We ran HSE06 on Cl occupying the oxygen site in a-InGaZnO$_{4}$ cooled from the melt at 270 K/ps (at an O site originally bonded to Ga at 1.84 Å, Zn at 2.05 Å, In at 2.14 Å, Zn at 2.18 Å) (remark: a learned potential made the glass; not checked against measurements; one site in one model; includes a lasting rearrangement of the glass) and found that its reaction energy of filling the O vacancy (negative if favourable) (from ½Cl2, charge 0 when empty and +1 when filled, Fermi level at the conduction band minimum) is -1.80 eV and its reaction energy of filling the O vacancy (negative if favourable) (from ½Cl2, charge +2 when empty and +1 when filled, Fermi level at the conduction band minimum) is -2.98 eV.

When Cl on O's site in amorphous In-Ga-Zn oxide (In:Ga:Zn = 4:1:1) (at an O site originally bonded to In at 2.12 Å, In at 2.15 Å, In at 2.17 Å, In at 2.20 Å) is calculated with HISS (remark: a learned potential made the glass; not checked against measurements; one site in one model; includes a lasting rearrangement of the glass), the reaction energy of filling the O vacancy (negative if favourable) (from ½Cl2, charge 0 when empty and +1 when filled, Fermi level at the conduction band minimum) is -2.38 eV and the reaction energy of filling the O vacancy (negative if favourable) (from ½Cl2, charge +2 when empty and +1 when filled, Fermi level at the conduction band minimum) is -1.35 eV.

When F on O's site in amorphous Ga-Zn oxide (Ga:Zn = 1:5) (at an O site originally bonded to Zn at 1.93 Å, Zn at 1.95 Å, Zn at 1.95 Å, Zn at 2.02 Å) is calculated with HSE06 (remark: a learned potential made the glass; not checked against measurements; one site in one model), the reaction energy of filling the O vacancy (negative if favourable) (from ½F2, charge +2 when empty and +1 when filled, Fermi level at the conduction band minimum) is -5.56 eV.

We ran r²SCAN on fluorine substituting for oxygen in amorphous gallium zinc oxide with Ga:Zn = 1:1 (at an O site originally bonded to Ga at 1.85 Å, Ga at 1.89 Å, Zn at 2.12 Å, Zn at 2.25 Å) (remark: a learned potential made the glass; not checked against measurements; one site in one model) and found that its reaction energy of filling the O vacancy (negative if favourable) (from ½F2, charge 0 when empty and +1 when filled, Fermi level at the conduction band minimum) is -4.46 eV and its reaction energy of filling the O vacancy (negative if favourable) (from ½F2, charge +2 when empty and +1 when filled, Fermi level at the conduction band minimum) is -4.87 eV.

We ran HISS on one Cl atom replacing one O atom in amorphous In-Ga-Zn oxide (In:Ga:Zn atomic ratio 1:1:2) (at an O site originally bonded to In at 2.04 Å, Zn at 2.07 Å, Zn at 2.10 Å, In at 2.17 Å) (remark: a learned potential made the glass; not checked against measurements; one site in one model; includes a lasting rearrangement of the glass) and found that its reaction energy of filling the O vacancy (negative if favourable) (from ½Cl2, charge 0 when empty and +1 when filled, Fermi level at the conduction band minimum) is -2.37 eV.

When chlorine substituting for oxygen in amorphous indium gallium oxide with In:Ga = 1:5 (mean over sites) is calculated with HSE06 (remark: a learned potential made the glass; not checked against measurements; the sites that gave a value needn't be typical), the reaction energy of filling the O vacancy (negative if favourable) (from ½Cl2, charge +2 when empty and +1 when filled, Fermi level at the conduction band minimum) is -2.17 eV.

When fluorine substituting for oxygen in amorphous indium zinc oxide with In:Zn = 1:3 (at an O site originally bonded to Zn at 1.99 Å, Zn at 2.02 Å, In at 2.13 Å, In at 2.30 Å) is calculated with DD-PBE0 (remark: a learned potential made the glass; not checked against measurements; one site in one model; includes a lasting rearrangement of the glass), the reaction energy of filling the O vacancy (negative if favourable) (from ½F2, charge 0 when empty and +1 when filled, Fermi level at the conduction band minimum) is -4.44 eV and the reaction energy of filling the O vacancy (negative if favourable) (from ½F2, charge +2 when empty and +1 when filled, Fermi level at the conduction band minimum) is -4.79 eV.

When F on O's site in amorphous Ga-Zn oxide (Ga:Zn = 1:2) (at an O site originally bonded to Ga at 1.77 Å, Zn at 1.90 Å, Zn at 1.96 Å) is calculated with HISS (remark: a learned potential made the glass; not checked against measurements; one site in one model), the reaction energy of filling the O vacancy (negative if favourable) (from ½F2, charge 0 when empty and +1 when filled, Fermi level at the conduction band minimum) is -3.86 eV and the reaction energy of filling the O vacancy (negative if favourable) (from ½F2, charge +2 when empty and +1 when filled, Fermi level at the conduction band minimum) is -6.23 eV.